r²SCAN run on half-Heusler TiCoSb (F-43m), +2.4% biaxial strain in the (001) plane finished: volume = 17.3 Å³/atom
MACE-MPA-0 (machine-learned potential) run on Ti3Nb3Ir2 (R32) finished: volume = 16.4 Å³/atom
PBEsol run on BaSrGeTe₅ (P1) finished: volume = 34.5 Å³/atom
MACE-MPA-0 (machine-learned potential) run on Ga₂AlB₂As₅ (Cm) finished: volume = 19.4 Å³/atom
r2SCAN+D3(BJ) run on Pt3Sn2S2 (R-3m) finished: volume = 20.0 Å³/atom
r²SCAN run on RbK₂LaCl₆ (R3), +4.5% uniaxial strain along [0001] finished: volume = 36.7 Å³/atom
PET-MAD-S 1.6 (machine-learned potential) run on Li₂MgCdBiSb (Pmm2) finished: volume = 25.5 Å³/atom
optB88-vdW run on Ti₂AlN (P6₃/mmc) finished: volume = 13.2 Å³/atom